Formula	Space group	Method	Formation energy [eV per atom]
Na2YAgI2Br4	P1	LDA	-1.64